DFT results

Ca-Cu-Sn compound CaCu2Sn2 [C2/m], -1% [001] uniaxial strain by DFT (PBEsol) -> N(E) within ~0.2 eV of EF 0.372 states/eV per atom, E(ε) − E(0) 0.710 meV per atom, uniaxial normal stress (compression negative) -0.992 GPa
Ti-Fe-Ni compound Ti4FeNi [P4/mmm] by EAM (force field) (remark: without LO-TO splitting) -> top zone-centre optical mode 284 cm^-1